Calculated properties

reaction of the GeO2 model cluster Ge(OH)3-OGe(OH)3 with HF2⁻ and NH4⁺ in water that breaks the Ge–O bond, 3 more waters included explicitly, 1 mol dm⁻³ etchant with its components already associated, proceeds associatively
functional: B3LYP-D4/C-PCM
remark: this method missed its lab check
Gibbs energy rise at 25 °C (between the two points that set ωB97M-V's barrier): 11.2 kJ/mol

polar orthorhombic (Pca21) ZrO2 with La on 6.25% of the cation sites and compensating vacancies on 1.56% of the O sites, fully relaxed Zr30La2O63 supercell, one special quasi-random structure
functional: LDA
remark: not checked against measurements
mean optical permittivity: 5.45